Calculated properties

Au6 adsorbed on single-layer 1T-SnS2, most favorable adsorption geometry found, cluster unreacted with the surface | HSE06+D3(BJ)//r2SCAN+rVV10 (remark: the same calculation in r2SCAN+rVV10 missed its lab check; rests on an intact structure that is metastable against reacting with the surface) | binding energy per atom relative to isolated adatoms (positive = bound): 0.99 eV
Au_5/β-Si3N4(10-10), NH2 density 4.5 nm⁻², NH density 4.5 nm⁻², most favorable adsorption geometry found, cluster unreacted with the surface | r2SCAN+rVV10 (remark: this method missed its lab check; may include a change of the surface itself) | binding energy per atom relative to isolated adatoms (positive = bound): 1.25 eV | reaction energy for cluster(N) → cluster(N−1) + isolated adatom, all adsorbed: 0.84 eV
cluster of 4 iron atoms on a bare (10-10)-oriented wurtzite ZnO substrate, most favorable adsorption geometry found, cluster unreacted with the surface | r2SCAN+rVV10 (remark: this method missed its lab check; the flat form isn't level) | binding energy per atom relative to isolated adatoms (positive = bound): 0.59 eV | ΔE per atom relative to bulk metal: 1.66 eV | per-atom atomization energy of the supported cluster, to free atoms and the bare surface: 3.22 eV
4-atom Sn nanocluster on the (0001) face of 4H-SiC, with one hydrogen atom bound to each outermost silicon atom, most favorable adsorption geometry found, cluster unreacted with the surface | rev-vdW-DF2 (remark: the same calculation in r2SCAN+rVV10 missed its lab check; a cluster changed between flat and heaped in this method) | binding energy per atom relative to isolated adatoms (positive = bound): 1.94 eV | reaction energy for cluster(N) → cluster(N−1) + isolated adatom, all adsorbed: 3.25 eV | energy required to break up into separate 2- and 2-atom clusters on the surface: 3.79 eV
Re4 cluster adsorbed on the bare theta-TaN(0001) surface with Ta termination, most favorable adsorption geometry found, cluster unreacted with the surface | r2SCAN+rVV10 (remark: this method missed its lab check; the program warned about an electronic state; the slab's magnetism may be an artefact) | binding energy per atom relative to isolated adatoms (positive = bound): 0.18 eV | reaction energy for cluster(N) → cluster(N−1) + isolated adatom, all adsorbed: 0.54 eV | ΔE per atom relative to bulk metal: 0.84 eV | per-atom atomization energy of the supported cluster, to free atoms and the bare surface: 7.12 eV | energy required to break up into separate 2- and 2-atom clusters on the surface: 0.88 eV
a 6-atom Sb cluster on TiN(111), with a full layer of F in the places of the next N, lowest form found, unreacted with the surface | PBEsol (remark: the same calculation in r2SCAN+rVV10 missed its lab check; rests on an intact structure that is metastable against reacting with the surface; an idealized termination) | binding energy per atom relative to isolated adatoms (positive = bound): 2.57 eV | reaction energy for cluster(N) → cluster(N−1) + isolated adatom, all adsorbed: 3.15 eV
cluster of 4 cobalt atoms on a silanized, (101)-oriented α-cristobalite SiO2 substrate with 2.4 trimethylsilyloxy and 2.4 OH groups per square nanometre, most favorable adsorption geometry found, cluster unreacted with the surface | PBEsol (remark: the same calculation in r2SCAN+rVV10 missed its lab check; may include a change of the surface itself; an atom lies within the surface; rests on an intact structure that is metastable against reacting with the surface) | binding energy per atom relative to isolated adatoms (positive = bound): 2.45 eV | reaction energy for cluster(N) → cluster(N−1) + isolated adatom, all adsorbed: 3.39 eV | ΔE per atom relative to bulk metal: 2.67 eV | per-atom atomization energy of the supported cluster, to free atoms and the bare surface: 3.15 eV | energy required to break up into separate 2- and 2-atom clusters on the surface: 3.89 eV
rhenium cluster containing 3 atoms, supported on copper(111), most favorable adsorption geometry found, cluster unreacted with the surface | r2SCAN+rVV10 (remark: this method missed its lab check) | binding energy per atom relative to isolated adatoms (positive = bound): 1.82 eV | reaction energy for cluster(N) → cluster(N−1) + isolated adatom, all adsorbed: 3.05 eV | ΔE per atom relative to bulk metal: 3.01 eV | per-atom atomization energy of the supported cluster, to free atoms and the bare surface: 4.95 eV
a 6-atom Re cluster on Mo(110), lowest form found, unreacted with the surface | r2SCAN+rVV10 (remark: this method missed its lab check) | binding energy per atom relative to isolated adatoms (positive = bound): 0.45 eV | reaction energy for cluster(N) → cluster(N−1) + isolated adatom, all adsorbed: 0.83 eV | ΔE per atom relative to bulk metal: 1.01 eV | per-atom atomization energy of the supported cluster, to free atoms and the bare surface: 6.95 eV | energy required to break up into separate 4- and 2-atom clusters on the surface: 1.18 eV | energy required to break up into separate 3- and 3-atom clusters on the surface: 1.46 eV
cluster of 3 Ag atoms on the clean rutile TiO2(110) surface, most favorable adsorption geometry found, cluster unreacted with the surface | rev-vdW-DF2 (remark: the same calculation in r2SCAN+rVV10 missed its lab check; depends on the slab's thickness) | binding energy per atom relative to isolated adatoms (positive = bound): 0.91 eV | reaction energy for cluster(N) → cluster(N−1) + isolated adatom, all adsorbed: 1.26 eV | ΔE per atom relative to bulk metal: 1.04 eV | per-atom atomization energy of the supported cluster, to free atoms and the bare surface: 1.73 eV
cluster of 2 W atoms on the bare RuAl(110) surface, most favorable adsorption geometry found, cluster unreacted with the surface | RPBE (remark: the same calculation in r2SCAN+rVV10 missed its lab check) | binding energy per atom relative to isolated adatoms (positive = bound): 0.20 eV | reaction energy for cluster(N) → cluster(N−1) + isolated adatom, all adsorbed: 0.40 eV | ΔE per atom relative to bulk metal: 1.75 eV | per-atom atomization energy of the supported cluster, to free atoms and the bare surface: 5.90 eV
cluster of 3 Nb atoms on the bare ZrN(100) surface, most favorable adsorption geometry found, cluster unreacted with the surface | r2SCAN+rVV10 (remark: this method missed its lab check) | binding energy per atom relative to isolated adatoms (positive = bound): 1.09 eV | reaction energy for cluster(N) → cluster(N−1) + isolated adatom, all adsorbed: 1.36 eV | ΔE per atom relative to bulk metal: 1.80 eV | per-atom atomization energy of the supported cluster, to free atoms and the bare surface: 4.96 eV
a 2-atom Rh cluster on W(110), with half a layer of O in threefold hollows (2×1), lowest form found, including any reaction with the surface | RPBE (remark: the same calculation in r2SCAN+rVV10 missed its lab check; it reacts with the surface, and a lower structure may well be missing) | binding energy per atom relative to isolated adatoms (positive = bound): 0.10 eV | ΔE per atom relative to bulk metal: 0.01 eV | per-atom atomization energy of the supported cluster, to free atoms and the bare surface: 4.98 eV
a 4-atom Au cluster on monolayer 1T-PtSe2, lowest form found, unreacted with the surface | HSE06+D3(BJ)//r2SCAN+rVV10 (remark: the same calculation in r2SCAN+rVV10 missed its lab check) | binding energy per atom relative to isolated adatoms (positive = bound): 0.83 eV | per-atom atomization energy of the supported cluster, to free atoms and the bare surface: 2.22 eV | energy required to break up into separate 2- and 2-atom clusters on the surface: 1.33 eV
2-atom niobium nucleus on clean WC(0001) (W-terminated), most favorable adsorption geometry found, cluster unreacted with the surface | PBEsol (remark: the same calculation in r2SCAN+rVV10 missed its lab check) | binding energy per atom relative to isolated adatoms (positive = bound): 0.33 eV | reaction energy for cluster(N) → cluster(N−1) + isolated adatom, all adsorbed: 0.67 eV | ΔE per atom relative to bulk metal: 0.89 eV
a 2-atom Zn cluster on Si(100)-(2×1), with one H on each dimer atom, lowest form found, unreacted with the surface | PBEsol (remark: the same calculation in r2SCAN+rVV10 missed its lab check) | binding energy per atom relative to isolated adatoms (positive = bound): 0.12 eV | reaction energy for cluster(N) → cluster(N−1) + isolated adatom, all adsorbed: 0.24 eV | ΔE per atom relative to bulk metal: 1.09 eV | per-atom atomization energy of the supported cluster, to free atoms and the bare surface: 0.49 eV
cluster of 6 Bi atoms on the bare MgO(100) surface, most favorable adsorption geometry found, cluster unreacted with the surface | rev-vdW-DF2 (remark: the same calculation in r2SCAN+rVV10 missed its lab check) | binding energy per atom relative to isolated adatoms (positive = bound): 1.84 eV | reaction energy for cluster(N) → cluster(N−1) + isolated adatom, all adsorbed: 2.31 eV | per-atom atomization energy of the supported cluster, to free atoms and the bare surface: 2.36 eV | energy required to break up into separate 4- and 2-atom clusters on the surface: 1.08 eV | energy required to break up into separate 3- and 3-atom clusters on the surface: 1.92 eV
a 3-atom In cluster on Pt(111), lowest form found, unreacted with the surface | r2SCAN+rVV10 (remark: this method missed its lab check; the program warned about an electronic state) | binding energy per atom relative to isolated adatoms (positive = bound): -0.07 eV | reaction energy for cluster(N) → cluster(N−1) + isolated adatom, all adsorbed: -0.12 eV | per-atom atomization energy of the supported cluster, to free atoms and the bare surface: 4.10 eV
a 6-atom Bi cluster on bare InP(110), lowest form found, unreacted with the surface | PBEsol (remark: the same calculation in r2SCAN+rVV10 missed its lab check) | binding energy per atom relative to isolated adatoms (positive = bound): 0.78 eV | per-atom atomization energy of the supported cluster, to free atoms and the bare surface: 2.92 eV | energy required to break up into separate 4- and 2-atom clusters on the surface: 0.92 eV | energy required to break up into separate 3- and 3-atom clusters on the surface: 1.74 eV
cluster of 3 Re atoms on the bare GaN(10-10) surface, most favorable adsorption geometry found, cluster unreacted with the surface | r2SCAN+rVV10 (remark: this method missed its lab check; rests on an intact structure that is metastable against reacting with the surface) | binding energy per atom relative to isolated adatoms (positive = bound): 1.50 eV | reaction energy for cluster(N) → cluster(N−1) + isolated adatom, all adsorbed: 2.02 eV
a 4-atom Zn cluster on monolayer WS2, lowest form found, unreacted with the surface | PBEsol (remark: the same calculation in r2SCAN+rVV10 missed its lab check) | binding energy per atom relative to isolated adatoms (positive = bound): 0.35 eV | reaction energy for cluster(N) → cluster(N−1) + isolated adatom, all adsorbed: 0.54 eV | ΔE per atom relative to bulk metal: 1.12 eV | per-atom atomization energy of the supported cluster, to free atoms and the bare surface: 0.47 eV | energy required to break up into separate 2- and 2-atom clusters on the surface: 0.90 eV
silver cluster containing 5 atoms, supported on rhodium(111), most favorable adsorption geometry found, cluster unreacted with the surface | RPBE (remark: the same calculation in r2SCAN+rVV10 missed its lab check) | binding energy per atom relative to isolated adatoms (positive = bound): 0.12 eV | reaction energy for cluster(N) → cluster(N−1) + isolated adatom, all adsorbed: 0.20 eV | ΔE per atom relative to bulk metal: -0.08 eV | per-atom atomization energy of the supported cluster, to free atoms and the bare surface: 2.09 eV | energy required to break up into separate 3- and 2-atom clusters on the surface: 0.25 eV
a 2-atom Sb cluster on hydroxylated monoclinic HfO2(-111), with 2.3 terminal OH and 2.3 bridging OH per nm², lowest form found, unreacted with the surface | rev-vdW-DF2 (remark: the same calculation in r2SCAN+rVV10 missed its lab check) | binding energy per atom relative to isolated adatoms (positive = bound): 1.14 eV | reaction energy for cluster(N) → cluster(N−1) + isolated adatom, all adsorbed: 2.28 eV | per-atom atomization energy of the supported cluster, to free atoms and the bare surface: 2.08 eV
3-atom Sn cluster on the clean TiSi2 (C54) (001) surface, most favorable adsorption geometry found, cluster unreacted with the surface | r2SCAN+rVV10 (remark: this method missed its lab check; rests on an intact structure that is metastable against reacting with the surface; the thin slab distorts; the surface is metastable, as it has a lower form) | binding energy per atom relative to isolated adatoms (positive = bound): -0.15 eV | reaction energy for cluster(N) → cluster(N−1) + isolated adatom, all adsorbed: -0.28 eV | per-atom atomization energy of the supported cluster, to free atoms and the bare surface: 3.96 eV
Ta_2 cluster supported on a MoSe2 monolayer, most favorable adsorption geometry found, cluster unreacted with the surface | HSE06+D3(BJ)//r2SCAN+rVV10 (remark: the same calculation in r2SCAN+rVV10 missed its lab check; rests on an intact structure that is metastable against reacting with the surface; the flat form isn't level) | binding energy per atom relative to isolated adatoms (positive = bound): 1.01 eV | reaction energy for cluster(N) → cluster(N−1) + isolated adatom, all adsorbed: 2.03 eV | per-atom atomization energy of the supported cluster, to free atoms and the bare surface: 3.53 eV
cluster of 6 Pd atoms on the bare TiC(100) surface, most favorable adsorption geometry found, cluster unreacted with the surface | RPBE (remark: the same calculation in r2SCAN+rVV10 missed its lab check) | binding energy per atom relative to isolated adatoms (positive = bound): 0.32 eV | reaction energy for cluster(N) → cluster(N−1) + isolated adatom, all adsorbed: 0.51 eV | per-atom atomization energy of the supported cluster, to free atoms and the bare surface: 2.87 eV | energy required to break up into separate 4- and 2-atom clusters on the surface: 0.52 eV | energy required to break up into separate 3- and 3-atom clusters on the surface: 0.60 eV
Al_4 cluster supported on a MoTe2 monolayer, most favorable adsorption geometry found, cluster unreacted with the surface | r2SCAN+rVV10 (remark: this method missed its lab check) | binding energy per atom relative to isolated adatoms (positive = bound): 0.70 eV | ΔE per atom relative to bulk metal: 1.60 eV | per-atom atomization energy of the supported cluster, to free atoms and the bare surface: 2.14 eV | energy required to break up into separate 2- and 2-atom clusters on the surface: 2.13 eV
cluster of 4 Mg atoms on the bare TaC(100) surface, most favorable adsorption geometry found, cluster unreacted with the surface | PBEsol (remark: the same calculation in r2SCAN+rVV10 missed its lab check) | binding energy per atom relative to isolated adatoms (positive = bound): 0.57 eV | reaction energy for cluster(N) → cluster(N−1) + isolated adatom, all adsorbed: 0.89 eV | ΔE per atom relative to bulk metal: -0.07 eV | per-atom atomization energy of the supported cluster, to free atoms and the bare surface: 1.78 eV | energy required to break up into separate 2- and 2-atom clusters on the surface: 1.00 eV
a 4-atom Mn cluster on bare RuO2(110), lowest form found, unreacted with the surface | RPBE (remark: the same calculation in r2SCAN+rVV10 missed its lab check; rests on an intact structure that is metastable against reacting with the surface; the slab's magnetism may be an artefact) | binding energy per atom relative to isolated adatoms (positive = bound): -0.12 eV | reaction energy for cluster(N) → cluster(N−1) + isolated adatom, all adsorbed: -0.11 eV | per-atom atomization energy of the supported cluster, to free atoms and the bare surface: 3.04 eV | energy required to break up into separate 2- and 2-atom clusters on the surface: 0.21 eV
cluster of 5 Bi atoms on the bare GaAs(110) surface, most favorable adsorption geometry found, cluster unreacted with the surface | PBEsol (remark: the same calculation in r2SCAN+rVV10 missed its lab check) | binding energy per atom relative to isolated adatoms (positive = bound): 0.69 eV | reaction energy for cluster(N) → cluster(N−1) + isolated adatom, all adsorbed: 0.37 eV | per-atom atomization energy of the supported cluster, to free atoms and the bare surface: 2.82 eV | energy required to break up into separate 3- and 2-atom clusters on the surface: 1.40 eV
antimony cluster containing 4 atoms, supported on cobalt(0001), most favorable adsorption geometry found, cluster unreacted with the surface | RPBE (remark: the same calculation in r2SCAN+rVV10 missed its lab check; a larger cell may hold a lower, longer shape) | binding energy per atom relative to isolated adatoms (positive = bound): 0.11 eV | reaction energy for cluster(N) → cluster(N−1) + isolated adatom, all adsorbed: 0.11 eV | per-atom atomization energy of the supported cluster, to free atoms and the bare surface: 3.38 eV | energy required to break up into separate 2- and 2-atom clusters on the surface: 0.04 eV
2-atom niobium cluster on an unsupported MoS2 monolayer with one out of 16 upper-layer S atoms missing, most favorable adsorption geometry found, cluster unreacted with the surface | r2SCAN+rVV10 (remark: this method missed its lab check; each separated part has a vacancy of its own; rests on an intact structure that is metastable against reacting with the surface; the flat form isn't level) | binding energy per atom relative to isolated adatoms (positive = bound): -0.54 eV | reaction energy for cluster(N) → cluster(N−1) + isolated adatom, all adsorbed: -1.08 eV